Y4PtTeSe2 in P2/m was studied in r2SCAN+rVV10, where its electrons per atom (filled shells, Y 4d) equals 2.1, its band centre from the Fermi level (filled shells, Y 4d) equals -3.07 eV, its electrons per atom (filled shells, Pt 5d) equals 8.9, its band centre from the Fermi level (filled shells, Pt 5d) equals -3.57 eV, its electrons per atom (filled shells, Te 5s) equals 1.6 and its band centre from the Fermi level (filled shells, Te 5s) equals -12.65 eV. MgIrAuZn in Pmmm was studied in DFT (r2SCAN), where its electrons per atom (filled shells, Ir 5d) equals 8.6, its band centre from the Fermi level (filled shells, Ir 5d) equals -2.29 eV, its electrons per atom (filled shells, Au 5d) equals 9.7, its band centre from the Fermi level (filled shells, Au 5d) equals -5.41 eV, its electrons per atom (filled shells, Zn 3d) equals 10 and its band centre from the Fermi level (filled shells, Zn 3d) equals -7.46 eV. Ge3As2Te6 in R-3m was studied in r2SCAN+rVV10, where its electrons per atom (filled shells, Ge 4s) equals 1.9, its band centre from the valence band top (filled shells, Ge 4s) equals -7.57 eV, its electrons per atom (filled shells, Ge 4p) equals 2.2, its band centre from the valence band top (filled shells, Ge 4p) equals -4.12 eV, its electrons per atom (filled shells, As 4s) equals 1.9 and its band centre from the valence band top (filled shells, As 4s) equals -11.05 eV. Within DFT (r2SCAN), VFeIrAl in F-43m is found to have an electrons per atom (filled shells, V 3d) of 3.8, a band centre from the Fermi level (filled shells, V 3d) of -2.65 eV, an electrons per atom (filled shells, Fe 3d) of 6.9, a band centre from the Fermi level (filled shells, Fe 3d) of -2.17 eV, an electrons per atom (filled shells, Ir 5d) of 8.0 and a band centre from the Fermi level (filled shells, Ir 5d) of -3.96 eV. Within r2SCAN+rVV10, La2MgBi in P4/mmm is found to have an electrons per atom (filled shells, Bi 6p) of 3.7 and a band centre from the Fermi level (filled shells, Bi 6p) of -2.48 eV. Sc3Ir2Ga9 in Immm was studied in DFT (r2SCAN), where its electrons per atom (filled shells, Sc 3d) equals 1.9, its band centre from the Fermi level (filled shells, Sc 3d) equals -2.37 eV, its electrons per atom (filled shells, Ir 5d) equals 8.1, its band centre from the Fermi level (filled shells, Ir 5d) equals -3.33 eV, its electrons per atom (filled shells, Ga 4s) equals 1.0 and its band centre from the Fermi level (filled shells, Ga 4s) equals -7.75 eV. BiTiGeO6 in P-31c was studied in DFT (r2SCAN), where its electrons per atom (filled shells, Bi 6s) equals 1.5, its band centre from the Fermi level (filled shells, Bi 6s) equals -8.75 eV, its electrons per atom (filled shells, Bi 6p) equals 1.2, its band centre from the Fermi level (filled shells, Bi 6p) equals -4.70 eV, its electrons per atom (filled shells, Ti 3d) equals 1.9 and its band centre from the Fermi level (filled shells, Ti 3d) equals -3.76 eV. Within DFT (r2SCAN), WRh2Ir in Amm2 is found to have an electrons per atom (filled shells, W 5d) of 4.8, a band centre from the Fermi level (filled shells, W 5d) of -3.74 eV, an electrons per atom (filled shells, Rh 4d) of 8.2, a band centre from the Fermi level (filled shells, Rh 4d) of -3.56 eV, an electrons per atom (filled shells, Ir 5d) of 7.8 and a band centre from the Fermi level (filled shells, Ir 5d) of -3.99 eV. Sr2Pd4Ga3Ge in P-4m2 was studied in DFT (r2SCAN), where its electrons per atom (filled shells, Pd 4d) equals 9.3, its band centre from the Fermi level (filled shells, Pd 4d) equals -3.39 eV, its electrons per atom (filled shells, Ga 4s) equals 1.4, its band centre from the Fermi level (filled shells, Ga 4s) equals -6.44 eV, its electrons per atom (filled shells, Ga 4p) equals 2.2 and its band centre from the Fermi level (filled shells, Ga 4p) equals -2.69 eV. Within DFT (r2SCAN), Cu5Si2S7 in C2 is found to have an electrons per atom (filled shells, Cu 3d) of 9.7, a band centre from the Fermi level (filled shells, Cu 3d) of -2.02 eV, an electrons per atom (filled shells, Si 3p) of 2.2, an electrons per atom (filled shells, S 3p) of 4.8 and a band centre from the Fermi level (filled shells, S 3p) of -4.28 eV. Within DFT (r2SCAN), Ti9In3O2 in C2 is found to have an electrons per atom (filled shells, Ti 3d) of 2.9, a band centre from the Fermi level (filled shells, Ti 3d) of -1.40 eV, an electrons per atom (filled shells, In 5s) of 1.2, a band centre from the Fermi level (filled shells, In 5s) of -6.62 eV, an electrons per atom (filled shells, In 5p) of 2.7 and a band centre from the Fermi level (filled shells, In 5p) of -2.60 eV. Within r2SCAN+rVV10, Hf3Po2 in I4/mmm is found to have an electrons per atom (filled shells, Hf 5d) of 3.1, a band centre from the Fermi level (filled shells, Hf 5d) of -1.72 eV, an electrons per atom (filled shells, Po 6p) of 4.3 and a band centre from the Fermi level (filled shells, Po 6p) of -3.48 eV. Within r2SCAN+rVV10, TlBiHgCl6 in P-31c is found to have an electrons per atom (filled shells, Tl 6s) of 2.0, a band centre from the valence band top (filled shells, Tl 6s) of -2.84 eV, an electrons per atom (filled shells, Tl 6p) of 0.7, an electrons per atom (filled shells, Bi 6s) of 2.0, a band centre from the valence band top (filled shells, Bi 6s) of -9.16 eV and an electrons per atom (filled shells, Bi 6p) of 1.8. Within DFT (r2SCAN), YMgCu2Si2 in P-3m1 is found to have an electrons per atom (filled shells, Y 4d) of 2.3, a band centre from the Fermi level (filled shells, Y 4d) of -2.48 eV, an electrons per atom (filled shells, Cu 3d) of 9.7, a band centre from the Fermi level (filled shells, Cu 3d) of -3.66 eV, an electrons per atom (filled shells, Si 3p) of 3.6 and a band centre from the Fermi level (filled shells, Si 3p) of -2.99 eV. Within r2SCAN+U, GaMoO3 in C2/c is found to have an electrons per atom (filled shells, Ga 4s) of 0.5, a band centre from the valence band top (filled shells, Ga 4s) of -7.20 eV, an electrons per atom (filled shells, Ga 4p) of 0.7, a band centre from the valence band top (filled shells, Ga 4p) of -5.07 eV, an electrons per atom (filled shells, Mo 4d) of 4.0 and a band centre from the valence band top (filled shells, Mo 4d) of -2.92 eV. TiVMoMn in F-43m was studied in DFT (r2SCAN), where its electrons per atom (filled shells, Ti 3d) equals 2.9, its band centre from the Fermi level (filled shells, Ti 3d) equals -1.72 eV, its electrons per atom (filled shells, V 3d) equals 3.9, its band centre from the Fermi level (filled shells, V 3d) equals -1.70 eV, its electrons per atom (filled shells, Mo 4d) equals 5.6 and its band centre from the Fermi level (filled shells, Mo 4d) equals -1.92 eV. Within r2SCAN+rVV10, Ba2ZnCl6 in P21/c is found to have an electrons per atom (filled shells, Ba 5p) of 6.0, a band centre from the valence band top (filled shells, Ba 5p) of -10.59 eV, an electrons per atom (filled shells, Zn 3d) of 10, a band centre from the valence band top (filled shells, Zn 3d) of -4.81 eV, an electrons per atom (filled shells, Cl 3p) of 5.7 and a band centre from the valence band top (filled shells, Cl 3p) of -1.34 eV. Within DFT (r2SCAN), ZrMnRh4Zn2 in P4/mmm is found to have an electrons per atom (filled shells, Zr 4d) of 3.0, a band centre from the Fermi level (filled shells, Zr 4d) of -2.99 eV, an electrons per atom (filled shells, Mn 3d) of 5.5, a band centre from the Fermi level (filled shells, Mn 3d) of -2.79 eV, an electrons per atom (filled shells, Rh 4d) of 8.5 and a band centre from the Fermi level (filled shells, Rh 4d) of -2.45 eV. Within r2SCAN+U, Pu2Te4O11Cl2 in P-1 is found to have an electrons per atom (filled shells, Te 5p) of 1.9, a band centre from the valence band top (filled shells, Te 5p) of -4.18 eV, an electrons per atom (filled shells, Cl 3p) of 5.6, a band centre from the valence band top (filled shells, Cl 3p) of -1.04 eV, an electrons per atom (filled shells, O 2p) of 4.9 and a band centre from the valence band top (filled shells, O 2p) of -2.64 eV. Within DFT (r2SCAN), ZnAsF5 in C2/c is found to have an electrons per atom (filled shells, Zn 3d) of 9.9, a band centre from the valence band top (filled shells, Zn 3d) of -3.45 eV, an electrons per atom (filled shells, As 4s) of 1.6, a band centre from the valence band top (filled shells, As 4s) of -6.46 eV, an electrons per atom (filled shells, As 4p) of 1.3 and a band centre from the valence band top (filled shells, As 4p) of -4.33 eV. Within r2SCAN+rVV10, C7H6Cl4N2O2 in Cc is found to have an electrons per atom (filled shells, N 2p) of 3.7, a band centre from the valence band top (filled shells, N 2p) of -6.04 eV, an electrons per atom (filled shells, Cl 3p) of 5.0 and a band centre from the valence band top (filled shells, Cl 3p) of -3.33 eV. Pt2Bi in C2/m was studied in DFT (r2SCAN), where its electrons per atom (filled shells, Pt 5d) equals 9.0, its band centre from the Fermi level (filled shells, Pt 5d) equals -3.17 eV, its electrons per atom (filled shells, Bi 6s) equals 1.9, its band centre from the Fermi level (filled shells, Bi 6s) equals -11.12 eV, its electrons per atom (filled shells, Bi 6p) equals 3.0 and its band centre from the Fermi level (filled shells, Bi 6p) equals -3.84 eV. KMnScS3 in Cmcm was studied in DFT (r2SCAN), where its electrons per atom (filled shells, K 3p) equals 6.0, its band centre from the valence band top (filled shells, K 3p) equals -13.56 eV, its electrons per atom (filled shells, Mn 3d) equals 5.4, its band centre from the valence band top (filled shells, Mn 3d) equals -2.41 eV, its electrons per atom (filled shells, Sc 3d) equals 1.6 and its electrons per atom (filled shells, S 3p) equals 5.0. C13H13N3O5 in P-1 was studied in r2SCAN+rVV10, where its electrons per atom (filled shells, N 2p) equals 2.8 and its band centre from the valence band top (filled shells, N 2p) equals -5.45 eV. YInSn2 in P4/mmm was studied in DFT (r2SCAN), where its electrons per atom (filled shells, Sn 5s) equals 1.5, its band centre from the Fermi level (filled shells, Sn 5s) equals -7.18 eV, its electrons per atom (filled shells, Sn 5p) equals 2.5 and its band centre from the Fermi level (filled shells, Sn 5p) equals -3.15 eV. Within DFT (r2SCAN), Ba4RhSbO8 in Cmmm is found to have an electrons per atom (filled shells, Sb 5p) of 1.0, a band centre from the valence band top (filled shells, Sb 5p) of -6.09 eV, an electrons per atom (filled shells, O 2p) of 5.2 and a band centre from the valence band top (filled shells, O 2p) of -3.12 eV. Within DFT (r2SCAN), Ca6Au3Zn in P21/m is found to have an electrons per atom (filled shells, Au 5d) of 9.9, a band centre from the Fermi level (filled shells, Au 5d) of -4.87 eV, an electrons per atom (filled shells, Zn 3d) of 10 and a band centre from the Fermi level (filled shells, Zn 3d) of -7.37 eV. NdFeGe2 in P-1 was studied in DFT (r2SCAN), where its electrons per atom (filled shells, Ge 4p) equals 2.9 and its band centre from the Fermi level (filled shells, Ge 4p) equals -3.21 eV. C17H20O2 in P-1 was studied in r2SCAN+rVV10, where its electrons per atom (filled shells, C 2p) equals 2.9, its band centre from the valence band top (filled shells, C 2p) equals -4.47 eV, its electrons per atom (filled shells, H 1s) equals 0.7, its band centre from the valence band top (filled shells, H 1s) equals -4.78 eV, its electrons per atom (filled shells, O 2p) equals 4.4 and its band centre from the valence band top (filled shells, O 2p) equals -4.14 eV. Ag2PbSnBr6 in R-3 was studied in r2SCAN+rVV10, where its electrons per atom (filled shells, Ag 4d) equals 9.9, its band centre from the valence band top (filled shells, Ag 4d) equals -2.59 eV, its electrons per atom (filled shells, Pb 6s) equals 2.0, its band centre from the valence band top (filled shells, Pb 6s) equals -7.29 eV, its electrons per atom (filled shells, Pb 6p) equals 1.4 and its electrons per atom (filled shells, Sn 5s) equals 1.9. Pd2Au4Bi3 in C2/m was studied in DFT (r2SCAN), where its electrons per atom (filled shells, Bi 6p) equals 3.2 and its band centre from the Fermi level (filled shells, Bi 6p) equals -4.06 eV. YSn3Se6 in P21/m was studied in r2SCAN+rVV10, where its electrons per atom (filled shells, Y 4d) equals 1.8, its electrons per atom (filled shells, Sn 5s) equals 1.6, its band centre from the Fermi level (filled shells, Sn 5s) equals -6.73 eV, its electrons per atom (filled shells, Sn 5p) equals 1.9, its electrons per atom (filled shells, Se 4p) equals 4.5 and its band centre from the Fermi level (filled shells, Se 4p) equals -3.04 eV.